TaCl5 adsorbed on Ru(0001) bearing a monolayer H overlayer in fcc hollows, not dissociated, surface concentration 0.99E14 cm-2 | r2SCAN+rVV10 (remark: not checked against measurements) | adsorption energy, defined as E(adsorbate/surface) − E(surface) − E(free adsorbate) -0.59 eV
pair of neutral Cu and Hg atoms in vacuum, lowest-energy electronic solution found, classical scattering integral over the repulsive part of the pair potential, energy as ECM | scalar-relativistic MP2 (remark: not checked against measurements) | transport cross-section σtr at E = 100 eV 4.69 Å² | transport cross-section σtr at E = 300 eV 3.00 Å²
free-standing (001) slab of monoclinic (P21/c) HfO2 with 8 cation layers, before adsorption | r2SCAN+rVV10 (remark: not checked against measurements) | average Bader charge on the cations of cation plane 1, counting inwards from the surface (mean of the two sides) 2.59 e | average Bader charge on the cations of cation plane 2, counting inwards from the surface (mean of the two sides) 2.65 e | average Bader charge on the cations of cation plane 3, counting inwards from the surface (mean of the two sides) 2.65 e | average Bader charge on the cations of cation plane 4, counting inwards from the surface (mean of the two sides) 2.65 e
an isolated pair of neutral V and Ga atoms, lowest electronic state found, relative to the separate atoms | scalar-relativistic ωB97M-V (remark: not checked against measurements) | pair interaction energy at an interatomic distance of 0.6 Å 641.7 eV | pair interaction energy at an interatomic distance of 0.7 Å 374.8 eV | pair interaction energy at an interatomic distance of 0.8 Å 233.3 eV | pair interaction energy at an interatomic distance of 0.9 Å 149.4 eV | pair interaction energy at an interatomic distance of 1 Å 95.51 eV | pair interaction energy at an interatomic distance of 1.1 Å 60.80 eV
gas-phase dissociation SnF4(OMe2) → SnF3(OMe2) + F | B2GP-PLYP-D3(BJ)//ωB97X-D3(BJ) (remark: not checked against measurements) | bond dissociation energy at 0 K 4.73 eV
fourth intermediate in the aqueous cleavage of the Si-N bond of Si(NH2)3-NHSiH3 (a cluster model of silicon nitride) by H3PO4 with H3O⁺, 3 further explicit waters, etchant at 1 mol/L, its parts already together, associative path; at this point: adduct | ωB97M-V/SMD//B3LYP-D4 | Wiberg bond index of the Si–N bond to the leaving group 0.63 | IAO charge on the central Si atom 1.71 e | leaving N atom charge (IAO) -1.13 e
gaseous Zn(NCO), name: (isocyanato)zinc | binary-encounter-Bethe (BEB) theory on Hartree-Fock orbitals with an ωB97M-V threshold (remark: not checked against measurements) | 10 eV total electron ionisation (EI) cross-section 0.0951 Å² | 12 eV total electron ionisation (EI) cross-section 0.409 Å² | 15 eV total electron ionisation (EI) cross-section 1.14 Å² | 20 eV total electron ionisation (EI) cross-section 2.35 Å² | 30 eV total electron ionisation (EI) cross-section 4.38 Å² | 50 eV total electron ionisation (EI) cross-section 6.30 Å²
cobalt disilicide in Fm-3m, No. 225, Si-rich by 0.2 at.% | r2SCAN + transition-state theory with r2SCAN vibrations (remark: this method missed its lab check on diffusion in compounds; a lower path may exist) | Arrhenius activation energy of the Co net-transport diffusion coefficient (not the tracer one) at 300 °C 2.76 eV | activation volume describing the pressure dependence of the net-transport, non-tracer diffusivity of Co 0.53 atomic volumes
amorphous multicomponent oxide with In, Ga and Zn cations in a mole ratio of 4:2:3, In atom (bonded to 5 O at 2.12 to 2.16 Å) (the lower in coupling of 2 such), quenched sample no. 6, free of defects | r2SCAN with semicore states (remark: such values missed their lab check, which had only other elements; a learned potential made the glass) | ¹¹⁵In quadrupolar coupling constant C_Q -143 MHz
otherwise H-terminated Si(001)-(2×1), reaction SbH3(g) → SbH2* + H* (dissociative adsorption) at the two atoms of one dimer (bare Si and bare Si), 2.36 nm² surface cell | r2SCAN+rVV10 | zero-point energy correction to the activation energy from the adsorbed state -0.06 eV | zero-point vibrational energy (ZPVE) correction to the TS energy, relative to the separated reactants -0.01 eV | zero-point vibrational contribution to ΔE_ads in the pre-reaction state 0.06 eV | zero-point energy correction to the reaction energy from the separated reactants to the product 0.08 eV
bare W(110), reaction [C5H13O2Si]* + Ru(tmm)(CO)3 → [C5H13O2Si]Ru(tmm)(CO)2* + CO (Ru(tmm)(CO)3 = tricarbonyl(trimethylenemethane)ruthenium) at a full inhibitor layer of trimethoxy(propyl)silane (bound by Si(nPr)(OMe)3 → SiC5H13O2* + CH2O* + ½ H2; 2.0 per nm²), 1.48 nm² cell | r2SCAN+rVV10 (remark: not checked against measurements; an unconfirmed saddle) | saddle-point energy relative to the isolated reactants 1.33 eV | activation barrier relative to the adsorbed state 2.02 eV
OH-terminated amorphous SiO2 (4.1 OH nm⁻²), reaction O-H* + TiCl4 → O-TiCl3* + HCl at a full inhibitor layer of bis(dimethylamino)dimethylsilane (bound by SiMe2(NMe2)2 + H* → SiC4H12N* + C2H7N; 2.1 per nm²), less one molecule per cell,, 1.45 nm² surface unit cell, gas-phase pressure of 10 Pa | transition-state theory on r2SCAN+rVV10 (remark: not checked against measurements; one patch of a glass that a learned potential made; the reference layer relaxed to a lower form; the slab has a lower form; with estimated vibrations) | Arrhenius activation energy for desorption of the gaseous product at 250 °C 0.28 eV | log₁₀ of the Arrhenius prefactor for desorption of the gaseous reaction product, in s⁻¹, at 250 °C 15.2 | decadic logarithm of the rate constant for release of the gaseous product from the surface in s⁻¹ at 250 °C 12.5